Simulation summary

DFT (PBE) run on tetragonal TiSiO₄ [I4̄, no. 82], +0.5% biaxial strain in the (110) plane finished: E(ε) − E(0) = 0.234 meV per atom, average in-plane stress (tensile positive) = 0.419 GPa
DFT (PBE) run on orthorhombic thallium vanadium niobium oxide Tl₆VNbO₈ [Amm2, no. 38], -1.6% biaxial strain in the (001) plane finished: E(ε) − E(0) = 1.642 meV per atom, average in-plane stress (tensile positive) = -0.668 GPa